According to r²SCAN, Ba2RhZn4 (I4/mmm, #139) has an imaginary part of the interband dielectric function at 0.5 eV of 31, an imaginary part of the interband dielectric function at 0.75 eV of 14, an imaginary part of the interband dielectric function at 1 eV of 13, an imaginary part of the interband dielectric function at 1.25 eV of 16, an imaginary part of the interband dielectric function at 1.5 eV of 14 and an imaginary part of the interband dielectric function at 2 eV of 6.9. According to r²SCAN+rVV10, C28H18Eu2N4O16S2 (P-1, #2) has an electric field gradient Vzz at S of 2.88 ×10²¹ V/m², an asymmetry parameter of the electric field gradient at S of 0.41, a modulus of the sulfur nuclear quadrupole coupling e²Qq/h of 4.83 MHz and a highest S NQR frequency of 2.48 MHz.